Cr5S8 (C2/m, #12), oxygen replacing sulfur (site 2 of 3), 1 in every 16 substituted by HSE06 (remark: not the ground state) -> DOS within ~0.4 eV of EF 0.116 states/eV per atom, spin polarisation in the vicinity of the Fermi level 89.72 %, net spin magnetic moment per cell 28 Bohr magnetons, largest local magnetic moment (spin contribution) 3.003 Bohr magnetons
RuLa (P6_3/mmc, #194), neutral carbon at an interstitial site, supercell size: 32 atoms by rev-vdW-DF2 (remark: doubtful) -> DOS within ~0.4 eV of EF 0.639 states/eV per atom